Q: What does r²SCAN+rVV10 give for the reaction O-H* + BCl3 → O-BCl2* + HCl (first ligand exchange) on Si(100)-(2×1), with one OH and one H on each dimer, and every OH on the same side of the row (1.18 nm² cell)?
A: The saddle-point distance R(H···Cl) of the bond formed in the reaction is 1.77 angstrom, the saddle-point distance R(B···O) of the bond formed in the reaction is 1.46 angstrom, the saddle-point distance R(O···H) of the bond broken in the reaction is 1.07 angstrom, the saddle-point distance R(B···Cl) of the bond broken in the reaction is 2.49 angstrom and the lower limit of the transition-state imaginary vibrational frequency is 381 cm⁻¹.

Task: estimate the r²SCAN+rVV10 result for the reaction O-H* + O-Si(nPr)Cl2* → (O)2Si(nPr)Cl* + HCl (later ligand exchange; following O-H* + Si(nPr)Cl3 → O-Si(nPr)Cl2* + HCl; the grafted Si is bonded to one O of the surface) on OH-covered a-SiO2 with 4.1 OH nm⁻² (cell cross-section 1.45 nm² parallel to the surface) (remark: one patch of a glass that a learned potential made).
Answer: R(H-Cl) in the transition-state geometry, new bond 1.87 angstrom, R(Si-O) in the transition-state geometry, new bond 1.79 angstrom, R(H-O) in the transition-state geometry, new bond 1.23 angstrom, R(O-H) in the transition-state geometry, shorter of the two bonds broken 1.03 angstrom, TS bond length of the longer of the two O–H bonds that are cleaved 1.19 angstrom and R(Si-Cl) in the transition-state geometry, bond broken 2.50 angstrom